{"formula": "gamma-P3N5", "sg": "Imm2", "case": "-2.4% uniaxial strain along [001]", "xc": "DFT (PBEsol)", "largest N–ligand distance in the first coordination shell [Å]": 1.747, "mean transverse strain ε_trans [%]": 0.188}
{"formula": "Ti2Nb3VN6", "sg": "Cm, No. 8", "case": "-2% (001) biaxial strain", "xc": "DFT (PBE)", "largest N–ligand distance in the first coordination shell [Å]": 2.314, "(001) out-of-plane strain [%]": 1.574}
{"formula": "Ga3AlN4", "sg": "Cm, No. 8", "case": "uniaxial strain ∥ [001]: -2.4%", "xc": "DFT (PBEsol)", "largest N–ligand distance in the first coordination shell [Å]": 1.957, "mean transverse strain ε_trans [%]": 0.606}
{"formula": "Sc2GaAlN4", "sg": "Cm, No. 8", "case": "-1.5% (001) biaxial strain", "xc": "DFT (PBE)", "largest N–ligand distance in the first coordination shell [Å]": 2.419, "(001) out-of-plane strain [%]": 1.368}
{"formula": "Ti2Nb3CN4", "sg": "Immm, No. 71", "case": "-1.2% (010) biaxial strain", "xc": "DFT (PBEsol)", "largest N–ligand distance in the first coordination shell [Å]": 2.175, "(010) out-of-plane strain [%]": 0.413}
{"formula": "Ti2N2O", "sg": "Cmc2_1, No. 36", "case": "-3% (100) biaxial strain", "xc": "r2SCAN meta-GGA", "largest N–ligand distance in the first coordination shell [Å]": 1.912}
{"formula": "In2GaAl3N6", "sg": "Cm, No. 8", "case": "-1.5% (001) biaxial strain", "xc": "DFT (PBEsol)", "largest N–ligand distance in the first coordination shell [Å]": 2.155, "(001) out-of-plane strain [%]": 1.261}
{"formula": "InAlN2", "sg": "Pna2_1, No. 33", "xc": "r2SCAN meta-GGA", "largest N–ligand distance in the first coordination shell [Å]": 1.903}
{"formula": "GaAl2BN4", "sg": "Pm, No. 6", "case": "at p = 12 GPa", "xc": "DFT (PBE)", "largest N–ligand distance in the first coordination shell [Å]": 1.972, "relative volume change [%]": -5.081}
{"formula": "Li3FeN2", "sg": "Ibam, No. 72", "xc": "DFT (PBE)", "largest N–ligand distance in the first coordination shell [Å]": 2.158}
{"formula": "B8N6PAs", "sg": "Pmm2, No. 25", "case": "at p = 1.5 GPa", "xc": "PBE+D3(BJ)", "largest N–ligand distance in the first coordination shell [Å]": 1.597, "relative volume change [%]": -4.151}
{"formula": "AlB3N4", "sg": "Imm2, No. 44", "xc": "r2SCAN+D3(BJ)", "largest N–ligand distance in the first coordination shell [Å]": 1.564}
{"formula": "AlBN2", "sg": "Pmm2", "xc": "r2SCAN+D3(BJ)", "largest N–ligand distance in the first coordination shell [Å]": 1.745}
{"formula": "Ge2Sn3SiN8", "sg": "Pm, No. 6", "case": "-0.75% (100) biaxial strain", "xc": "r2SCAN meta-GGA", "largest N–ligand distance in the first coordination shell [Å]": 2.096, "(100) out-of-plane strain [%]": 0.658}
{"formula": "YSc2InN4", "sg": "P2/m", "case": "+2.25% biaxial strain in the (001) plane", "xc": "DFT (PBEsol)", "largest N–ligand distance in the first coordination shell [Å]": 2.422, "(001) out-of-plane strain [%]": -1.129}
{"formula": "orthorhombic MgSiN2", "sg": "Pna2_1, No. 33", "case": "+1% (010) biaxial strain", "xc": "DFT (PBE)", "largest N–ligand distance in the first coordination shell [Å]": 1.778, "(010) out-of-plane strain [%]": -0.793}
{"formula": "Fe3Ga3N4Cl4", "sg": "Imm2, No. 44", "case": "+2.4% (001) biaxial strain", "xc": "DFT (PBEsol)", "largest N–ligand distance in the first coordination shell [Å]": 2.040, "(001) out-of-plane strain [%]": -2.832}
{"formula": "MgGeN2", "sg": "P2_1/c, No. 14", "case": "-1% (010) biaxial strain", "xc": "DFT (PBEsol)", "largest N–ligand distance in the first coordination shell [Å]": 2.123, "(010) out-of-plane strain [%]": 1.072}
{"formula": "ZrTiNbN3", "sg": "Imm2, No. 44", "case": "-0.8% (001) biaxial strain", "xc": "DFT (PBE)", "largest N–ligand distance in the first coordination shell [Å]": 2.288, "(001) out-of-plane strain [%]": 0.642}
{"formula": "Y2ScInN4", "sg": "P2/m, No. 10", "case": "-1.6% (001) biaxial strain", "xc": "DFT (PBEsol)", "largest N–ligand distance in the first coordination shell [Å]": 2.405, "(001) out-of-plane strain [%]": 0.857}
{"formula": "GeSi5N8", "sg": "Pm, No. 6", "case": "uniaxial strain ∥ [001]: -1.2%", "xc": "DFT (PBEsol)", "largest N–ligand distance in the first coordination shell [Å]": 1.833, "mean transverse strain ε_trans [%]": 0.341}
{"formula": "BN", "sg": "Fmm2, No. 42", "case": "uniaxial strain ∥ [100]: +1.2%", "xc": "rev-vdW-DF2", "largest N–ligand distance in the first coordination shell [Å]": 1.460, "mean transverse strain ε_trans [%]": -0.226}
{"formula": "Sc6InN7", "sg": "Immm, No. 71", "case": "at p = 12 GPa", "xc": "DFT-LDA", "largest N–ligand distance in the first coordination shell [Å]": 2.263, "relative volume change [%]": -4.753}
{"formula": "GaAl2N3", "sg": "C222, No. 21", "case": "+1% (100) biaxial strain", "xc": "r2SCAN meta-GGA", "largest N–ligand distance in the first coordination shell [Å]": 1.959, "(100) out-of-plane strain [%]": -1.120}